According to PET-OMAD-S (machine-learned potential), rock-salt MgSe (Fm-3m) (at 4.5 GPa) has an atomic volume of 19.0 Å3/atom.